Calculated properties

The reaction Ge-Se + HCl → Ge-Cl + H-Se of one molecule with one Ge-Se bond in a-GeSe2 (for one representative 2.35 Å Ge–Se bond, attacked Ge coordinated by 4 Se, leaving Se by 2 Ge, Ge–Se–Ge angle 107°) was studied in r²SCAN on r²SCAN+rVV10 geometries (remark: not checked against measurements; a learned potential made the glass), where its energy of the molecular precursor state relative to the gas-phase molecule plus the empty glass equals 0.57 eV.
Within RPBE//rev-vdW-DF2, the reaction SiBr2Cl* → SiBrCl* + Br* on Si-terminated Mo5Si3(110) (remark: not checked against measurements) is found to have a reaction energy with each species adsorbed separately of -0.98 eV.
An O atom (bonded to 2 In, 1 Ga and 1 Zn at 1.92 to 2.31 Å) in amorphous InGaZnO_x (In/Ga/Zn molar ratio 3/1/1) (defect-free quenched configuration #7) was studied in LAK on r²SCAN geometries (remark: such values missed their lab check; a learned potential made the glass), where its NQCC C_Q for ¹⁷O equals 1.96 MHz.
A copper interstitial in rutile tin dioxide (P4_2/mnm, #136) (q = +2, 1 unpaired spin) was studied in HSE06, where its Cu–O interatomic distance (2 closest O neighbours) equals 1.85 Å, its Cu–O stretching force constant for the 2 nearest O neighbors equals 14.1 eV/Å², its distance from Cu to each of its 3rd to 6th closest O neighbors equals 2.21 Å and its k_stretch(Cu–O) for the 3rd–6th nearest O equals 1.0 eV/Å².
Within HSE06-D3(BJ)//r²SCAN+rVV10, the etch step (*Br)(*O)2ZnBr → the surface without it + ZnBr2(g) (ZnBr2 leaving; once the site has reacted with 2 HBr) on bare amorphous InGaZnO4 (at the Zn that starts bonded to O at 1.92, O at 2.03, Br at 2.33 and Br at 2.63 Å, whose 1.92 Å bond breaks, whose 2.03 Å bond breaks, 1.16 nm² cell) (remark: not checked against measurements; one patch of a glass that a learned potential made; other bonds change too) is found to have a reaction energy ΔE with the products at infinite separation of 2.23 eV and a desorption energy of the gas-phase product of 1.71 eV.
Within r²SCAN, Ga-doped wurtzite CdSe (P6₃mc) with Ga on 2.78% of the Cd sites (4.9×10²⁰ cm⁻³) (neutral dopants in a periodic supercell, lattice constants fixed at the undoped r2SCAN+rVV10 values, without SOC) (remark: the same calculation in HSE06 missed its lab check) is found to have an optical effective mass for E ∥ c (pure host, rigid bands, equal electron count) of 0.311 m0 and an optical mass tensor component normal to c for undoped host bands rigidly filled to the same electron density of 0.345 m0.
Within r²SCAN+rVV10, Ti-substituted Zn0.67Mg0.33O in the zinc blende structure, 4.17% of cation sites, charge-balanced by empty cation sites (4.17% of cation sites) (no applied stress, one SQS realization with cell contents Zn28Mg16Ti2O48) is found to have an effective coordination of Zn atoms of 3.9, a d_mean(Zn), bond length of 1.962 Å, an effective coordination of Mg atoms of 3.9, a d_mean(Mg), bond length of 1.956 Å, an effective coordination of Ti atoms of 3.9 and a d_mean(Ti), bond length of 1.829 Å.
The sulfur–oxygen complex (S_N–O_N) in c-boron nitride (charge +1, spin 1/2, about Cs symmetry, nucleus: B with 4 N at 1.55 to 1.58 Å, 2.3 Å from the atom with the most spin, mean of 2 alike) was studied in HSE06 (remark: this charge is never the stable one; in a test radical the isotropic part was over 25% off the all-electron value), where its boron-11 hyperfine tensor eigenvalue closest to zero equals 11.5 MHz, its principal ¹¹B hyperfine coupling constant with the second-largest absolute value equals 13.8 MHz, its largest-magnitude principal value of A(¹¹B) equals 15.0 MHz and its core-polarization contribution to the ¹¹B isotropic hyperfine coupling constant equals -0.37 MHz.
the gas-phase protolysis WOF4 + H2O2 → WO(OOH)F3 + HF was studied in r²SCAN-D4//ωB97X-D3(BJ) (remark: the same calculation in ωB97M-V missed its lab check on transition metals' reaction enthalpies), where its H(products) − H(reactants) at 298 K equals 9.2 kJ mol⁻¹.
Within r²SCAN-D4/SMD//B3LYP-D4, the aqueous etching reaction in which HF acts with H3PO4 to split the Si–N bond of Si(NH2)(OH)2-NHSiH3 (a model cluster for Si3N4) (1 M pre-complexed etchant, +3 explicit H2O, associative route) (remark: this method missed its lab check; no saddle was found, so a constrained structure stands in for it) is found to have a Gibbs free energy of TS6 (Si-N bond cleavage) relative to the separated reactants at 25 °C of -46.4 kJ mol⁻¹.
Within HSE06 ΔSCF on r²SCAN+rVV10 geometries, a Ta atom (bonded to 4 N, and to O of the surface) of intact adsorbed Ta(NtBu)(NMe2)3 on hydroxyl-terminated α-Al2O3(0001) at a bridging OH coverage of 15.3 nm⁻² (coverage 0.73 × 10¹⁴ cm⁻²) (remark: not checked against measurements; less sure for a transition metal in a compound) is found to have a core-level Ta 4f7/2 binding-energy shift (relative to Ta bonded to 4 N in gaseous Ta(NtBu)(NMe2)3) of -0.46 eV.
The vacancy–boron complex (V_Si–B_C) in 4H-silicon carbide (hexagonal Si site plus cubic (k) C site, M(q = -1) = 2 μ_B, M(q = -2) = 1 μ_B) was studied in r²SCAN (remark: the same atoms are lower as another defect; such values missed their lab check), where its relaxation energy in charge state -1, from the equilibrium geometry of charge state -2 equals 0.31 eV, its S_HR in charge state -1, from the geometry of charge state -2 equals 4.6, its energy of the effective phonon mode at charge -1, 1D configuration coordinate for the -1/-2 transition equals 56 meV, its relaxation energy in charge state -2, from the equilibrium geometry of charge state -1 equals 0.31 eV, its S_HR in charge state -2, from the geometry of charge state -1 equals 4.4 and its energy of the effective phonon mode at charge -2, 1D configuration coordinate for the -1/-2 transition equals 59 meV.
Within ωB97M-V//ωB97X-D3(BJ), the gas-phase dissociation ZrCl3(hfac) → ZrCl2(hfac) + Cl (hfac: hexafluoroacetylacetonato) (remark: not checked against measurements) is found to have a bond dissociation energy (BDE) at 0 K of 3.71 eV.
Within BEEF-vdW on rev-vdW-DF2 geometries, an ordered monolayer of the thiol C11H22S (R-SH → RS* + ½ H2, R = undec-10-enyl) on bare Ag(111) surface (4.63 molecules/nm², 1 per cell) (remark: not checked against measurements) is found to have a work function of the bare surface of 4.65 eV.
Within PBEsol on rescaled r²SCAN geometries, Ar trapped at a vacancy in Pd (Fm-3m) (vacancies in equilibrium, under 1 bar of Ar, if no compound forms) (remark: not checked against measurements; run without spin, though r2SCAN would give the crystal moments) is found to have a base-10 logarithm of the solid solubility of argon at 100 °C in atoms per matrix atom of -72.4, a base-10 logarithm of the solid solubility of argon at 400 °C in atoms per matrix atom of -43.1 and a base-10 logarithm of the solid solubility of argon at 800 °C in atoms per matrix atom of -29.4.
gas-phase ligand exchange between WCl5 and GeH4 to form WHCl4 and GeH3Cl was studied in CCSD(T)//ωB97X-D3(BJ) (remark: not checked against measurements; strong spin-orbit coupling is left out), where its H(products) − H(reactants) at 298 K equals 20.5 kJ mol⁻¹.